Simulation summary

According to r2SCAN+rVV10 with HSE06 band edges, a film of Pm-3m Sc3InN(111) on P-3m1 SrMg2Bi2(0001) (remark: this method failed a lab check: a barrier's change between two metals on one substrate) has a hole injection barrier of 0.01 eV.